When a neutral tin antisite on the potassium site in K2TaSnO6 (space group Fm-3m) (30-atom cell) is calculated with r2SCAN, the density of states within about 0.4 eV of the Fermi level is 0.001 states/eV per atom.